Computed values

Calculations on InGaAlSb3 in Cm with PET-OMAD-S (machine-learned potential) yield a B0 of 46 GPa.
With GGA-PBEsol, we obtain for Ca3Mg3Ag5Au in Cm a B0 of 34 GPa.
With PET-MAD-S 1.6+D3(BJ) (machine-learned potential), we obtain for B2NP in Pmn2_1 a B0 of 227 GPa.
Calculations on Nb7Au in P4/mmm with GGA-PBEsol yield a B0 of 190 GPa.
Calculations on Nb2V2GeSi in P4mm with MACE-MPA-0 (machine-learned potential) yield a B0 of 155 GPa.
With PET-MAD-S 1.6 (machine-learned potential), we obtain for V4ZnSnC2 in P-6m2 a B0 of 143 GPa.
With PET-OMat-S (machine-learned potential), we obtain for WHfZrO6 in P312 a B0 of 192 GPa.
Calculations on Ag2InGaSeTe3 in P1 with PET-OMAD-S (machine-learned potential) yield a B0 of 46 GPa.
With GGA-PBEsol, we obtain for TaW2MoP4 in Amm2 a B0 of 242 GPa.
Calculations on Y4SiGeS2 in I-4m2 with GGA-PBEsol yield a B0 of 82 GPa.
With PET-OMAD-S (machine-learned potential), we obtain for Cs2BaCaZnSe4 in Cm a B0 of 17 GPa.
Calculations on Sr2MgLi in P4mm with GGA-PBEsol yield a B0 of 16 GPa.
With GGA-PBEsol, we obtain for Sc3CuO in Pm-3m a B0 of 113 GPa.
Calculations on Bi2Sb2S2TeSe3 in Cm with SevenNet-0+D3(BJ) (machine-learned potential) yield a B0 of 37 GPa.
Calculations on Sc2GeTe in P63/mmc with MACE-MPA-0 (machine-learned potential) yield a B0 of 66 GPa.
Calculations on Sr2PbSiCl2 in C2/c with HSE yield a B0 of 24 GPa.